Compound	Space group	Case	Functional	Surface energy [J/m²]
TaNbC<sub>2</sub>(11-20)	R-3m	thickness t = 7.9 Å	r²SCAN	3.36